According to GW (G0W0@r2SCAN), Mg4Sn3S7 in Imm2 has a theoretical smallest direct gap of 1.126 eV. At the B3LYP level, Hg₃Zn₃Se₄Te₂ in P3m1 (+2% biaxial strain parallel to (0001)) (remark: doubtful: the k-mesh, or the interpolation on it, may be too coarse) shows a theoretical smallest direct gap of 0.311 eV. According to LDA, In3Ga2NSb4 in Imm2 has a density of states within about 0.2 eV of the Fermi level of 0.174 states/eV per atom. At the EAM (force field) level, Co₄Pd₃Ni₃ in P3m1 shows a bulk modulus of 160 GPa. At the HSE level, Pb₅SnSe₆ in P3̄m1 shows a theoretical smallest direct gap of 0.590 eV. At the r²SCAN level, TaP₂ in P6/mmm shows a volume of 14.6 Å³ per atom. According to SevenNet-0 (machine-learned potential), Hf2CrNi in P4/mmm has a lowest optical phonon at the zone centre (negative if imaginary) of 76.83 cm⁻¹. At the GGA-PBEsol level, Ag2In2STe3 in C2 (at 3 GPa) shows a hole mass (harmonic mean over directions) of 0.127 m_e. According to HSE, CoRh₃As₄S₄ in R3 has a theoretical band gap of 1.84 eV. At the M11-L level, HfTaGe in P4/nmm shows a density of states within about 0.2 eV of the Fermi level of 0.359 states/eV per atom. According to r2SCAN+rVV10, MoBr₄ in C2/m (uniaxial strain ∥ [001]: +1.6%) has a volume of 27.3 Å³ per atom. According to rev-vdW-DF2, AsS in C2/c (under 6 GPa) has a theoretical smallest direct gap of 0.986 eV. At the r²SCAN level, CsPtO₆I in P312 shows a shear modulus (Hill average) of 24.34 GPa, a Young's modulus (Hill average) of 64.14 GPa, an elastic constant C11 of 154.0 GPa, an elastic constant C12 of 80.58 GPa and an elastic constant C13 of 20.45 GPa. According to r²SCAN, PbHg₂Se₂Te in P3m1 has a density of states within about 0.2 eV of the Fermi level of 0.214 states/eV per atom. At the r²SCAN level, ordered Cs₀.₂₅Rb₀.₂₅K₀.₅SrBi in I4mm (+0.8% biaxial strain parallel to (001)) shows a hole mass (harmonic mean over directions) of 0.807 m_e, a median energy of the optical transitions of 3.311 eV, an energy relative to the unstrained cell of 0.364 meV/atom and a mean in-plane stress, positive in tension of 0.171 GPa. According to r²SCAN, pyrite-type SiN₂ (uniaxial [001] strain of +2.4%, laterally clamped) has an energy relative to the unstrained cell of 8.995 meV/atom and a uniaxial stress, positive in tension of 16.47 GPa. According to MS2, Sr₂MgSe₃ in P3̄m1 has a theoretical smallest direct gap of 3.016 eV. According to SG4, BeCd3S2Te2 in R3m has an elastic constant C44 of 11.85 GPa, a Poisson's ratio (Hill average) of 0.357, a longitudinal speed of sound in a polycrystal of 3.787 km/s, a transverse speed of sound in a polycrystal of 1.784 km/s and an elastic Debye temperature of 201.3 K. At the GGA-PBEsol level, ordered In₀.₅Al₀.₅As in P3m1 shows an electron effective mass of 0.05 electron masses. At the rev-vdW-DF2 level, ScCuP2Se6 in P-31c shows a hole mass (harmonic mean over directions) of 1.030 m_e. At the CAM-B3LYP level, CaZn₇O₈ in P3m1 shows a theoretical band gap of 5.84 eV. At the SevenNet-0 (machine-learned potential) level, CrTl in Fd-3m shows a lowest optical phonon at the zone centre (negative if imaginary) of 60.31 cm⁻¹. According to PET-OMAD-S (machine-learned potential), AlV₄Mo₅ in P4/mmm (remark: without LO-TO splitting) has a highest zone-center phonon of 317 cm⁻¹. According to r²SCAN, WCoRu₃ in Cm (uniaxial strain ∥ [001]: +1%) has a volume of 13.5 Å³ per atom. At the GGA-PBEsol level, InGa₆P₄Sb₃ in Cm (uniaxial strain ∥ [010]: +0.5%) shows an energy relative to the unstrained cell of 0.151 meV/atom and a uniaxial stress, positive in tension of 0.482 GPa. At the r²SCAN level, Na₃AsS₄ in Pmn2₁ (remark: doubtful) shows a hole mass (harmonic mean over directions) of 2.554 m_e. At the GGA-PBEsol level, Pb6CdSnSe8 in P2/m (-1.5% uniaxial strain along [100]) shows an energy relative to the unstrained cell of 0.949 meV/atom and a uniaxial stress, positive in tension of -0.714 GPa. At the r²SCAN level, GeSe2 in I-42d (+0.8% biaxial strain in the (001) plane) shows an electron effective mass of 0.67 electron masses. At the r²SCAN level, Sc4PSeS2 in P2/m (+2% biaxial strain in the (100) plane, other dimensions held) shows a theoretical band gap of 0.00 eV. According to r2SCAN0, ordered Si₀.₇₅Ge₀.₂₅C in Amm2 (under 6 GPa) has a theoretical band gap of 3.76 eV. According to r²SCAN, Rb4F3Br in Pmmm has a volume of 27.8 Å³ per atom. According to r²SCAN, CaMn₂As₂ in P4/nmm (remark: not the ground state) has a magnetic moment of 1.70 μB per atom.